r2SCAN+rVV10 predicts that orthorhombic Sb₂Se₃ has a median energy of the optical transitions of 2.880 eV. LAK gives RbAgC₂N₂ (R-3m) a median energy of the optical transitions of 9.043 eV.